{"compound": "underdense amorphous InGaZnO₄ of density 4.75 g/cm³", "system": "hydroxyl's O at an O vacancy holding two H (charge +2)", "method": "HSE06 on r²SCAN geometries", "remark": "such values missed their lab check; a learned potential made the glass; some sites include a lasting rearrangement of the glass", "mean abs(C_Q) of ¹⁷O over 8 sites [MHz]": 6.70, "min abs(C_Q) of ¹⁷O over 8 sites [MHz]": 3.84, "largest absolute ¹⁷O quadrupole coupling constant C_Q among 8 sites [MHz]": 8.22, "SD (1σ) of abs(C_Q) for ¹⁷O over 8 sites [MHz]": 1.48}